{"formula": "Ti3Ta2Nb2 intermetallic", "sg": "C2/m", "xc": "r²SCAN", "Ti 3d partial density of states at the Fermi level per eV per Ti atom": 1.23, "Ta 5d partial density of states at the Fermi level per eV per Ta atom": 0.93, "Nb 4d partial density of states at the Fermi level per eV per Nb atom": 0.90}
{"formula": "hafnium aluminum carbide Hf2Al4C5", "sg": "R-3m", "xc": "r²SCAN", "Hf 5d partial density of states at the Fermi level per eV per Hf atom": 0.16, "Al 3p partial density of states at the Fermi level per eV per Al atom": 0.014, "C 2p partial density of states at the Fermi level per eV per C atom": 0.25}
{"formula": "calcium vanadium antimonide CaV3Sb4", "sg": "Fmmm", "xc": "r²SCAN", "Ca 3d partial density of states at the Fermi level per eV per Ca atom": 0.15, "V 3d partial density of states at the Fermi level per eV per V atom": 0.81, "Sb 5s partial density of states at the Fermi level per eV per Sb atom": 0.012, "Sb 5p partial density of states at the Fermi level per eV per Sb atom": 0.17}
{"formula": "BaAgZn intermetallic", "sg": "P-6m2", "xc": "r²SCAN", "Ba 5d partial density of states at the Fermi level per eV per Ba atom": 1.04, "Ag 4d partial density of states at the Fermi level per eV per Ag atom": 0.033, "Zn 3d partial density of states at the Fermi level per eV per Zn atom": 0.004}
{"formula": "La4SnPS2", "sg": "P2/m", "xc": "r2SCAN+rVV10", "La 5d partial density of states at the Fermi level per eV per La atom": 0.47, "La 4f partial density of states at the Fermi level per eV per La atom": 0.083, "Sn 5s partial density of states at the Fermi level per eV per Sn atom": 0.001, "Sn 5p partial density of states at the Fermi level per eV per Sn atom": 0.32, "P 3p partial density of states at the Fermi level per eV per P atom": 0.062, "S 3p partial density of states at the Fermi level per eV per S atom": 0.056}
{"formula": "LaPtAl intermetallic", "sg": "Pnma", "xc": "r²SCAN", "La 5d partial density of states at the Fermi level per eV per La atom": 0.58, "La 4f partial density of states at the Fermi level per eV per La atom": 0.067, "Pt 5d partial density of states at the Fermi level per eV per Pt atom": 0.12, "Al 3p partial density of states at the Fermi level per eV per Al atom": 0.32}
{"formula": "Mn4NiAl5", "sg": "P4/mmm", "xc": "r²SCAN", "Mn 3d partial density of states at the Fermi level per eV per Mn atom": 0.51, "Ni 3d partial density of states at the Fermi level per eV per Ni atom": 0.43, "Al 3p partial density of states at the Fermi level per eV per Al atom": 0.20}
{"formula": "BaAuZnGa2 intermetallic", "sg": "I-4m2", "xc": "r²SCAN", "Ba 5d partial density of states at the Fermi level per eV per Ba atom": 0.78, "Au 5d partial density of states at the Fermi level per eV per Au atom": 0.12, "Zn 3d partial density of states at the Fermi level per eV per Zn atom": 0.013, "Ga 4s partial density of states at the Fermi level per eV per Ga atom": 0.058, "Ga 4p partial density of states at the Fermi level per eV per Ga atom": 0.73}
{"formula": "tantalum telluride TaTe3", "sg": "P21/m", "xc": "r2SCAN+rVV10", "Ta 5d partial density of states at the Fermi level per eV per Ta atom": 0.40, "Te 5s partial density of states at the Fermi level per eV per Te atom": 0.005, "Te 5p partial density of states at the Fermi level per eV per Te atom": 0.096}
{"formula": "BaAuF", "sg": "Cmcm", "xc": "r2SCAN+rVV10", "Ba 5d partial density of states at the Fermi level per eV per Ba atom": 0.048, "Au 5d partial density of states at the Fermi level per eV per Au atom": 0.003, "F 2p partial density of states at the Fermi level per eV per F atom": 0.004}
{"formula": "La5RhAg2", "sg": "Pnma", "xc": "r²SCAN", "La 5d partial density of states at the Fermi level per eV per La atom": 1.23, "La 4f partial density of states at the Fermi level per eV per La atom": 0.12, "Rh 4d partial density of states at the Fermi level per eV per Rh atom": 0.19, "Ag 4d partial density of states at the Fermi level per eV per Ag atom": 0.060}
{"formula": "Y4Ru3Ga intermetallic", "sg": "P4/mmm", "xc": "r²SCAN", "Y 4d partial density of states at the Fermi level per eV per Y atom": 0.42, "Ru 4d partial density of states at the Fermi level per eV per Ru atom": 0.51, "Ga 4s partial density of states at the Fermi level per eV per Ga atom": 0.058, "Ga 4p partial density of states at the Fermi level per eV per Ga atom": 0.47}